{"compound": "Pd2Ca3O6", "space_group": "C2/c", "method": "DFT (r2SCAN)", "magnetic moment per atom [μ_B/atom]": 0.00}
{"compound": "SnRaS3", "space_group": "P6_3/mmc", "method": "r2SCAN+rVV10", "magnetic moment per atom [μ_B/atom]": 0.00}
{"compound": "SOF2", "space_group": "Pca2_1", "method": "HSE06+D3", "magnetic moment per atom [μ_B/atom]": 0.00}
{"compound": "MgLi11Si4", "space_group": "P-43m", "method": "DFT (r2SCAN)", "magnetic moment per atom [μ_B/atom]": 0.00}
{"compound": "AlBe6CuSe8", "space_group": "P-42m", "method": "hybrid DFT (HSE06)", "magnetic moment per atom [μ_B/atom]": 0.00}
{"compound": "Al2Re3Ti2", "space_group": "I4/mmm", "method": "DFT (r2SCAN)", "magnetic moment per atom [μ_B/atom]": 0.00}
{"compound": "Cu4Si5S8", "space_group": "I-4m2", "method": "hybrid DFT (HSE06)", "magnetic moment per atom [μ_B/atom]": 0.00}
{"compound": "Y3CaC6", "space_group": "R3c", "method": "DFT (r2SCAN)", "magnetic moment per atom [μ_B/atom]": 0.00}
{"compound": "BaMn2VO8As", "space_group": "Ibca", "method": "r2SCAN+U", "magnetic moment per atom [μ_B/atom]": 0.00}
{"compound": "Cu3SnP7", "space_group": "P21/m", "method": "DFT (r2SCAN)", "magnetic moment per atom [μ_B/atom]": 0.00}
{"compound": "Al15HoCa4", "space_group": "R-3m", "method": "DFT (PBEsol)", "remark": "4f moments left out", "magnetic moment per atom [μ_B/atom]": 0.00}
{"compound": "AuCl", "space_group": "I41/amd", "method": "DFT (r2SCAN)", "magnetic moment per atom [μ_B/atom]": 0.00}